formula, space group, method, ρλ figure of merit along the worst transport axis [×10⁻¹⁶ Ω m²]
LaNi2Al, "P63/mmc, hexagonal", DFT-r2SCAN, 16.2